Simulation summary

According to r²SCAN+U, orthorhombic WScO4 (space group No. 26) (remark: the magnetic order is undecided) has a maximum local magnetic moment of 0.44 Bohr magnetons, a μ_0M_s of 0.15 T and an energy by which FM order is favored over the best competing order of 0.0 meV per magnetic atom.
At the r²SCAN level, tetragonal MgNa2C4 (space group No. 115) shows a calculated E_gap of 4.41 eV.